Within DFT (PBEsol), N4Sc3Zr (space group Pm-3m) is found to have a bulk elastic modulus of 231 GPa. V2MnIr9 (space group P4/mmm) was studied in SevenNet-0 (machine-learned potential) (remark: not the ground state), where its bulk elastic modulus equals 251 GPa.